calcium iridium zinc germanide (Ca2Ir2ZnGe3) (space group Cm) | r2SCAN | N(EF) 0.42 per eV per atom
Ho3CuSnS7 (space group P63) | r2SCAN shifted to the HSE06 gap | refractive index for 589 nm light polarised normal to the c axis 2.79 | n (E ∥ c, λ = 589 nm) 2.76
Ba-In-Ga-Sn compound BaInGa2Sn (space group Imm2) | r2SCAN | main component Vzz of the EFG tensor at Ba 2.07 ×10²¹ V/m² | (Vxx − Vyy)/Vzz at the Ba site 0.30 | absolute value of the nuclear quadrupole coupling constant of barium 11.8 MHz | max. NQR freq. (Ba) 6.00 MHz | main component Vzz of the EFG tensor at In 6.49 ×10²¹ V/m² | (Vxx − Vyy)/Vzz at the In site 0.64
thallium manganese selenide (TlMn3Se5) (space group C2/m) | r2SCAN | DOS(EF) (with SOC) 0.40 per eV per atom
Sr-Sc-Bi compound Sr3Sc2Bi4 (space group C2/m) | r2SCAN+rVV10 | real relative permittivity (n² − k²) at 633 nm 10 | imaginary dielectric function ε2(633 nm) 8.2
calcium nickel oxide (CaNiO3) (space group I4/mcm) | r2SCAN+U | average Bader charge of Ca 1.61 e | average Bader charge of Ni 1.49 e | average Bader charge of O -1.03 e
ZrNi6Zn5 (space group P2/m) | r2SCAN | n(Zr 4d) per atom summed over filled states 3.6 | DOS-weighted average of E − EF over occupied Zr 4d states -3.03 eV | n(Ni 3d) per atom summed over filled states 9.0 | DOS-weighted average of E − EF over occupied Ni 3d states -2.00 eV | n(Zn 3d) per atom summed over filled states 10 | DOS-weighted average of E − EF over occupied Zn 3d states -7.48 eV
calcium iridium zinc carbide (Ca2IrZnC) (space group P4/mmm) | r2SCAN | average volume per atom 19.9 Å³ per atom
C16H14N2O4Pb (space group C2/c) | r2SCAN+rVV10 shifted to the HSE06 gap | long-wavelength index of refraction 1.84 | high-frequency dielectric constant ε∞ 3.37 | optical constant n at 589 nm 1.90 | zero-frequency electronic birefringence Δn(0) 0.352 | optical birefringence at 589 nm 0.425 | Abbe no. 17
tantalum nitride (Ta32N3) (space group P2/m) | r2SCAN | DOS(EF) (with SOC) 0.89 per eV per atom | cohesive energy Ec including the spin-orbit interaction 7.54 eV atom⁻¹
Mo-Rh-Zn compound MoRh2Zn2 (space group Cmmm) | r2SCAN | shortest Rh–Zn bond length 2.61 Å | shortest Mo–Rh bond length 2.69 Å
TiMnCo2Ir2Al2 (space group P-4m2) | r2SCAN | average volume per atom 13.1 Å³ per atom
indium tin telluride (In3Sn4Te8) (space group C2/m) | r2SCAN+rVV10 | n(In 5s) per atom summed over filled states 1.4 | DOS-weighted average of E − EF over occupied In 5s states -5.12 eV | n(In 5p) per atom summed over filled states 1.6 | n(Sn 5s) per atom summed over filled states 1.8 | DOS-weighted average of E − EF over occupied Sn 5s states -6.30 eV | n(Sn 5p) per atom summed over filled states 2.0
CuGe3As4 (space group Pmn21) | r2SCAN | plasma frequency ωp 3.37 eV | root-mean-square Fermi velocity 7.63 ×10⁵ m/s | ρ·λ 34.5 ×10⁻¹⁶ Ω m² | minimum unscreened plasma frequency 1.20 eV | Drude plasma energy (maximum over directions) 5.53 eV | ρλ product along the best axis 13.4 ×10⁻¹⁶ Ω m²
Tl2TcI4Br2 (space group C2/m) | r2SCAN+rVV10 | n(Tl 6s) per atom summed over filled states 2.0 | occupied Tl 6s band center relative to the valence band maximum -4.14 eV | n(Tl 6p) per atom summed over filled states 0.9 | n(Tc 4d) per atom summed over filled states 5.5 | occupied Tc 4d band center relative to the valence band maximum -2.85 eV | n(I 5p) per atom summed over filled states 5.2
hafnium titanium indium carbide (Hf2Ti4In2C) (space group Immm) | r2SCAN | n(In 5p) per atom summed over filled states 2.7 | DOS-weighted average of E − EF over occupied In 5p states -2.46 eV | n(C 2p) per atom summed over filled states 3.4 | DOS-weighted average of E − EF over occupied C 2p states -3.81 eV